Calculated properties

α-cristobalite SiO<sub>2</sub>(101) surface with 4.9 single silanols/nm², etch step (*O)3SiF + HF(g) → (*O)2SiF2 + *OH (HF breaking the Si-O back bond; biaxially strained by +2%), simulation box with 1.70 nm² in-plane area by r2SCAN+rVV10 → energy of the highest occupied state of the initial slab, referenced to vacuum -8.14 eV, E<sub>LUMO</sub> (slab, before reaction, vs. vacuum) -1.54 eV, change in surface-normal dipole per cell at the TS vs. the pre-reaction surface (outward positive) -0.05 e Å